Simulation summary

Within vdW-DF3-opt1, BeS2Zn (space group Pmc21, orthorhombic) is found to have a lowest optical phonon frequency at Γ (imaginary shown as negative) of 79.75 cm⁻¹.

Within TM, Hf2PtSe3Te3 (space group Cm) (-3% uniaxial strain along [010]) is found to have a theoretical band gap of 0.15 eV.

InMo3 (space group Pm-3n, cubic) was studied in DFT (LDA), where its electronic density of states near the Fermi level (within about 0.2 eV) equals 0.513 states/eV per atom.

Within DFT-PBEsol, B4HfY (space group P6/mmm, hexagonal) is found to have a room-temperature resistivity of 7.6 micro-ohm cm.

Within DFT-PBEsol, F6FeFr (space group R-3, rhombohedral) (on the lattice of FrOsF6) (remark: without LO-TO splitting) is found to have a maximum zone-center phonon frequency (no LO-TO splitting) of 662 cm⁻¹.

Within DFT-PBEsol, GaGeK (space group P63/mmc, hexagonal) is found to have a K_0 of 33 GPa.

Within optB88-vdW, NiRhW2 (space group Pmm2, orthorhombic) is found to have a formation energy from the elements of -0.06 eV atom⁻¹.

Within DFT-r2SCAN, Ir5Ta (space group Cmmm, orthorhombic) (+0.75% biaxial strain in the (001) plane) is found to have an a-axis length of 3.912 Å, a cell parameter along the b axis of 11.73 Å, a unit-cell parameter c of 3.867 Å, a volumetric mass density of 21.37 g/cm^3, an average nearest-neighbor distance of 2.719 Å and a minimum first-shell coordination distance d_min of Ta of 2.726 Å.

Within PET-OMAD-S (machine-learned potential), BiPtTe (space group Pmn21, orthorhombic) (+2.4% uniaxial strain along [001]) is found to have a volume of 26.0 A^3/atom.

Within DFT-HSE06, Cu2SSe3SiZn (space group Cm, monoclinic) is found to have a theoretical band gap of 1.78 eV.

Within SOGGA11, BeZn2SeTeS (space group Cm) is found to have a volume of 21.8 A^3/atom.

Within DFT-HSE06, BeMg2Se4Zn (space group I-42m, tetragonal) is found to have a theoretical band gap of 3.29 eV.